First-principles data

- reaction of H3PO4 with Al(OH)2(H2O)–NH2 (model compound for AlN) that cleaves the Al–N linkage in aqueous solution, microsolvated by 3 extra waters, 1 mol/L etchant, metal binds the entering ligand first: LC-ωPBE-D3(BJ)/SMD//B3LYP-D4 (remark: this method missed its lab check; the metal has fewer neighbors than in many solids, so may react far more easily than its film; the metal may hold too few waters; ωB97M-V's barriers on metals are below measured ones) Gibbs free energy of activation ΔG‡ at 25 °C for the greatest climb from the reactants or any previously reached minimum 44.7 kJ mol⁻¹, log10 of the reaction rate per bond in 1/s from the Eyring equation at 25 °C with 1 M etchant 5.0
- the aqueous oxidation of the Ge-Si bond of GeH2(SiH3)-SiH3 (a cluster model of SiGe) by H2O2, 4 further explicit waters, etchant at 1 mol/L, multistep oxidation: ωB97M-V/C-PCM//B3LYP-D4 (remark: this method missed its lab check; ωB97M-V's barriers for Ge and SiGe are far above those from measured etch rates) Gibbs free energy of activation ΔG‡ at 25 °C for the greatest climb from the reactants or any previously reached minimum 130.9 kJ mol⁻¹, log10 of the reaction rate per bond in 1/s from the Eyring equation at 25 °C with 1 M etchant -10.1
- HF-mediated Ge–O bond breaking with H3O⁺ participation in the oxidized-SiGe model compound Ge(OH)F2-OSiH3 in water, extra explicit H2O: 3, etchant: 1 mol/L, preassociated, mechanism: associative, path: alternative to lowest found: ωB97M-V/SMD//B3LYP-D4 (remark: this method missed its lab check; rough, as a constrained structure stands in for a saddle) Gibbs free energy of activation ΔG‡ at 25 °C for the greatest climb from the reactants or any previously reached minimum 53.9 kJ mol⁻¹
- Si–O bond-breaking reaction of SiF3-OSn(OH)3 (a molecular model of tin silicate) with HF and H3O⁺ acting together in water, explicit solvation by 3 extra waters, 1 molar etchant in preassociated form, associative channel: ωB97M-V/SMD//B3LYP-D4 (remark: this method missed its lab check; the metal has fewer neighbors than in many solids, so may react far more easily than its film; the metal may hold too few waters; forms with a further bridge, which can be much lower, were left out) Gibbs free energy of activation ΔG‡ at 25 °C for the greatest climb from the reactants or any previously reached minimum 30.5 kJ mol⁻¹, base-10 logarithm of the per-bond Eyring rate in s⁻¹ at 25 °C and a pre-associated etchant concentration of 1 mol L⁻¹ 7.5
- the aqueous cleavage of the Ge-Ge bond of Ge(GeH3)(OH)2-GeH3 (a cluster model of germanium) by HF2⁻, 3 further explicit waters, etchant at 1 mol/L, associative path: LC-ωPBE-D3(BJ)/SMD//B3LYP-D4 (remark: this method missed its lab check; ωB97M-V's barriers for Ge and SiGe are far above those from measured etch rates) Gibbs free energy of activation ΔG‡ at 25 °C for the greatest climb from the reactants or any previously reached minimum 133.1 kJ mol⁻¹, log10 of the reaction rate per bond in 1/s from the Eyring equation at 25 °C with 1 M etchant -10.5
- F⁻-induced cleavage of the Si-C bond of SiF3-C2H5 in water (cluster model of an as-deposited or plasma-treated low-k film), with 3 extra explicit water molecules and 1 M etchant, via an associative route: ωB97M-V/C-PCM//B3LYP-D4 (remark: this method missed its lab check) free energy of activation ΔG_act (25 °C, max. rise from reactants or any prior minimum, even off-path) 124.4 kJ mol⁻¹, log10 of the reaction rate per bond in 1/s from the Eyring equation at 25 °C with 1 M etchant -9.0
- the aqueous cleavage of the Sc-N bond of ScF2(H2O)-NHSc(OH)2(H2O) (a cluster model of ScN) by water, 3 further explicit waters, in pure water, hydrolysis: r2SCAN-D4/SMD//B3LYP-D4 (remark: this method missed its lab check; the metal has fewer neighbors than in many solids, so may react far more easily than its film; the metal may hold too few waters; ωB97M-V's barriers on metals are below measured ones; forms with a further bridge, which can be much lower, were left out) Gibbs free energy of activation ΔG‡ at 25 °C for the greatest climb from the reactants or any previously reached minimum 41.5 kJ mol⁻¹, log₁₀(k_TST/s⁻¹) per bond (pure H₂O, 25 °C) 5.5
- the aqueous oxidation of the Si-H bond of SiH(NH2)2-H (a cluster model of hydrogen-rich nitride or polysilazane) by H2O2, 3 further explicit waters, etchant at 1 mol/L, an alternative to the lowest path found, multistep oxidation: LC-ωPBE-D3(BJ)/SMD//B3LYP-D4 (remark: this method missed its lab check) Gibbs free energy of activation ΔG‡ at 25 °C for the greatest climb from the reactants or any previously reached minimum 78.5 kJ mol⁻¹
- aqueous etch step in which H3PO4 cleaves the Si-O bond of SiF2-O in the ring cluster SiF2O(SiH2O) used to model strained SiO2, with 3 extra explicit water molecules and 1 M etchant, via an associative route: ωB97M-V/C-PCM//B3LYP-D4 (remark: this method missed its lab check) Gibbs free energy of activation ΔG‡ at 25 °C for the greatest climb from the reactants or any previously reached minimum 45.8 kJ mol⁻¹, log10 of the reaction rate per bond in 1/s from the Eyring equation at 25 °C with 1 M etchant 4.8
- aqueous F⁻ attack on the Si-H bond of Si(SiH3)F2-H, a cluster model of silicon, in the presence of NH4⁺, explicit solvation by 3 extra waters, 1 molar etchant in preassociated form, associative channel: r2SCAN-D4/SMD//B3LYP-D4 (remark: this method missed its lab check) free energy of activation ΔG_act (25 °C, max. rise from reactants or any prior minimum, even off-path) 70.7 kJ mol⁻¹, base-10 logarithm of the per-bond Eyring rate in s⁻¹ at 25 °C and a pre-associated etchant concentration of 1 mol L⁻¹ 0.4
- the aqueous cleavage of the Si-N bond of Si(SiH3)2(NH2)-NHSiH3 (a cluster model of silicon-rich nitride) by HF2⁻, 3 further explicit waters, etchant at 1 mol/L, associative path: ωB97M-V/SMD//B3LYP-D4 (remark: this method missed its lab check; probably overstates the barrier, as another protonated group would leave first; ωB97M-V's Si-N barriers are far below those from measured etch rates) Gibbs free energy of activation ΔG‡ at 25 °C for the greatest climb from the reactants or any previously reached minimum 48.6 kJ mol⁻¹, log10 of the reaction rate per bond in 1/s from the Eyring equation at 25 °C with 1 M etchant 4.3
- aqueous cleavage of the In-O bond of [In(OH)3-OSi(OH)3]⁻ (a cluster model of a silicate of In) by H2O2 (keeping its O-O bond), 1 M etchant, 3 extra explicit solvent waters, competing path to the lowest found, bond from metal to incoming group forms first: PBE0-D3(BJ)/SMD//B3LYP-D4 (remark: this method missed its lab check; the metal has fewer neighbors than in many solids, so may react far more easily than its film; the metal may hold too few waters; ωB97M-V's barriers on metals are below measured ones; forms with a further bridge, which can be much lower, were left out) Gibbs free energy of activation ΔG‡ at 25 °C for the greatest climb from the reactants or any previously reached minimum 34.7 kJ mol⁻¹
- HF2⁻-induced Si–O scission of Si(OH)3-OSi(NH2)3 (SiON cluster model) in water, with 3 extra explicit water molecules and 1 M etchant, via an associative route: ωB97M-V/SMD//B3LYP-D4 (remark: this method missed its lab check) Gibbs free energy of activation ΔG‡ at 25 °C for the greatest climb from the reactants or any previously reached minimum 41.7 kJ mol⁻¹, log10 of the reaction rate per bond in 1/s from the Eyring equation at 25 °C with 1 M etchant 5.5, dilute-limit log k at 25 °C (k = second-order Eyring rate constant per bond in M⁻¹ s⁻¹) 7.5
- aqueous cleavage of the Si-C bond of SiF3-CH2Cl (a cluster model of a low-k film, as made or after a plasma) by HF2⁻, with 3 extra explicit water molecules and 1 M etchant, via an associative route: r2SCAN-D4/SMD//B3LYP-D4 (remark: this method missed its lab check) Gibbs free energy of activation ΔG‡ at 25 °C for the greatest climb from the reactants or any previously reached minimum 75.4 kJ mol⁻¹, log10 of the reaction rate per bond in 1/s from the Eyring equation at 25 °C with 1 M etchant -0.4
- aqueous-phase Si–O bond cleavage by H2O in a Si(CH3)F2-OSiH3 cluster model of low-k organosilicate glass, extra explicit H2O: 3, medium: pure water, path: associative, not the lowest found: LC-ωPBE-D3(BJ)/SMD//B3LYP-D4 (remark: this method missed its lab check) Gibbs free energy of activation ΔG‡ at 25 °C for the greatest climb from the reactants or any previously reached minimum 73.4 kJ mol⁻¹
- Hf–O rupture in Hf(OH)3–OY(OH)2(H2O) by OH⁻ in aqueous medium (cluster model, doped or mixed HfO2), with 3 extra water molecules treated explicitly, 1 mol L⁻¹ etchant, via hydrolysis: ωB97M-V/C-PCM//B3LYP-D4 (remark: this method missed its lab check; the metal has fewer neighbors than in many solids, so may react far more easily than its film; the metal may hold too few waters; ωB97M-V's barriers on metals are below measured ones; forms with a further bridge, which can be much lower, were left out) Gibbs free energy of activation ΔG‡ at 25 °C for the greatest climb from the reactants or any previously reached minimum 64.0 kJ mol⁻¹, log10 of the reaction rate per bond in 1/s from the Eyring equation at 25 °C with 1 M etchant 1.6
- HF-assisted oxidation by H2O2 in water of the Ge-Si bond in a GeH3-SiH3 cluster representing SiGe, cluster + 3 explicit waters, 1 mol dm⁻³ etchant as a preassociated complex, competing non-lowest path, single-step oxidation: LC-ωPBE-D3(BJ)/SMD//B3LYP-D4 (remark: this method missed its lab check; ωB97M-V's barriers for Ge and SiGe are far above those from measured etch rates) Gibbs free energy of activation ΔG‡ at 25 °C for the greatest climb from the reactants or any previously reached minimum 149.1 kJ mol⁻¹
- reaction of HF with Ge(OH)3–OGe(OH)3 (model compound for GeO2) that cleaves the Ge–O linkage in aqueous solution, explicit solvation +1 H₂O, etchant 1 mol·L⁻¹, associative alternative to the lowest path located: r2SCAN-D4/SMD//B3LYP-D4 (remark: this method missed its lab check) Gibbs free energy of activation ΔG‡ at 25 °C for the greatest climb from the reactants or any previously reached minimum 30.2 kJ mol⁻¹
- Si-O bond scission in SiF3-OTi(OH)3 (Ti silicate cluster model) by aqueous F⁻, with 3 extra explicit water molecules and 1 M etchant, via an associative route: ωB97M-V/C-PCM//B3LYP-D4 (remark: this method missed its lab check; the metal has fewer neighbors than in many solids, so may react far more easily than its film; the metal may hold too few waters; forms with a further bridge, which can be much lower, were left out) Gibbs free energy of activation ΔG‡ at 25 °C for the greatest climb from the reactants or any previously reached minimum 49.3 kJ mol⁻¹, log10 of the reaction rate per bond in 1/s from the Eyring equation at 25 °C with 1 M etchant 4.2
- the aqueous cleavage of the Si-O bond of Si(OH)3-OCH3 (a cluster model of deposited SiO2) by water (helped by H3PO4), 3 further explicit waters, etchant at 1 mol/L, associative path: ωB97M-V/SMD//B3LYP-D4 (remark: this method missed its lab check) Gibbs free energy of activation ΔG‡ at 25 °C for the greatest climb from the reactants or any previously reached minimum 69.4 kJ mol⁻¹, log10 of the reaction rate per bond in 1/s from the Eyring equation at 25 °C with 1 M etchant 0.6, dilute-limit log k at 25 °C (k = second-order Eyring rate constant per bond in M⁻¹ s⁻¹) 0.6
- aqueous-phase Si–N bond breaking by H3PO4 in silicon nitride modeled by the SiF3-N(SiH3)2 cluster, with 4 extra explicit water molecules and 1 M etchant, via an associative route: PBE0-D3(BJ)/SMD//B3LYP-D4 (remark: this method missed its lab check; ωB97M-V's Si-N barriers are far below those from measured etch rates) Gibbs free energy of activation ΔG‡ at 25 °C for the greatest climb from the reactants or any previously reached minimum 30.8 kJ mol⁻¹, log10 of the reaction rate per bond in 1/s from the Eyring equation at 25 °C with 1 M etchant 7.4
- aqueous cleavage of the Si-N bond of SiCl(OH)2-NHSiH3 (a cluster model of nitride with leftover Cl) by H2PO4⁻, with 3 extra explicit water molecules and 1 M etchant, via an associative route: ωB97M-V/C-PCM//B3LYP-D4 (remark: this method missed its lab check; ωB97M-V's Si-N barriers are far below those from measured etch rates) Gibbs free energy of activation ΔG‡ at 25 °C for the greatest climb from the reactants or any previously reached minimum 34.1 kJ mol⁻¹, log10 of the reaction rate per bond in 1/s from the Eyring equation at 25 °C with 1 M etchant 6.8
- aqueous cleavage of the W-O bond of WO2(OH)-OWO2OH (a cluster model of WO3) by oxalic acid, microsolvated by 3 extra waters, 1 mol/L etchant, metal binds the entering ligand first: PBE0-D3(BJ)/SMD//B3LYP-D4 (remark: this method missed its lab check; the metal has fewer neighbors than in many solids, so may react far more easily than its film; the metal may hold too few waters; ωB97M-V's barriers on metals are below measured ones; forms with a further bridge, which can be much lower, were left out) Gibbs free energy of activation ΔG‡ at 25 °C for the greatest climb from the reactants or any previously reached minimum 40.7 kJ mol⁻¹, log10 of the reaction rate per bond in 1/s from the Eyring equation at 25 °C with 1 M etchant 5.7
- aqueous-phase scission of the germanium–silicon bond in GeH2(SiH3)-SiH3 (a molecular model for SiGe) by the F⁻ ion, 6 additional explicit water molecules, 1 M etchant, direct pathway without an adduct, not the lowest path found: ωB97M-V/C-PCM//B3LYP-D4 (remark: this method missed its lab check; rough, as a constrained structure stands in for a saddle; ωB97M-V's barriers for Ge and SiGe are far above those from measured etch rates) Gibbs free energy of activation ΔG‡ at 25 °C for the greatest climb from the reactants or any previously reached minimum 178.0 kJ mol⁻¹